CrC2 in P6/mmm, no. 191 / r²SCAN+SOC (remark: not the ground state) / net spin moment 0.80 μ_B/atom
Cd3HgSe2Te2 in P3m1 / HSE12 / electron band mass 0.09 m_e
CsVOBrCl3 in P1 / GGA-PBEsol (remark: doubtful) / hole effective mass (harmonic mean over directions) 2.702 m_e
Mo2C in P-3m1, no. 164, in the Ta2C lattice / GGA-PBEsol / ρ0λ within the basal plane 9.142 10⁻¹⁶ Ω m² / ρλ figure of merit for c-axis transport 6.362 10⁻¹⁶ Ω m²
InGa5BSb7 in R3m / GGA-PBEsol / wavenumber of the lowest-lying optical phonon at the Brillouin zone centre (negative if imaginary) 24.89 1/cm
Mg2CoZn2Ag in C2/m, no. 12 / GGA-PBEsol / volume per atom 15.4 Å3/atom
Mg3AuN in Pm-3m / PET-OMAD-S (machine-learned potential) (remark: without LO-TO splitting) / ω_max(Γ) 519 1/cm
Zr2NiGa3 in R-3m, no. 166 / r²SCAN / volume per atom 16.1 Å3/atom